Hf2NiCu3Al2 in P3m1 / optB88-vdW / density of states within about 0.4 eV of the Fermi level 0.440 states/eV per atom
Hf2NiCu3Ga2 in P3m1 / rev-vdW-DF2 / density of states within about 0.4 eV of the Fermi level 0.449 states/eV per atom
FeRh2S4 in I4_1/amd / LDA / density of states within about 0.4 eV of the Fermi level 0.606 states/eV per atom
MnIrPtGa in I-4m2, neutral Pt-on-Ga antisite, 32-atom cell / r²SCAN+rVV10 / density of states within about 0.4 eV of the Fermi level 0.319 states/eV per atom / spin polarisation near the Fermi level -5.46 % / net spin moment of the cell 0.992 μB / largest spin moment on one atom 3.963 μB